* trigonal BiNaCs2Br6 (P-3m1): HSE06 hybrid DFT computed electronic band gap 3.83 eV
* monoclinic RbInC2O6 (C2/c): HSE06 hybrid DFT computed electronic band gap 5.53 eV
* triclinic Zn6Hg2Ca6F25 (P-1): r2SCAN meta-GGA computed electronic band gap 2.21 eV
* trigonal Re2CaO8 (P-3m1), no spin: r2SCAN meta-GGA computed electronic band gap 4.63 eV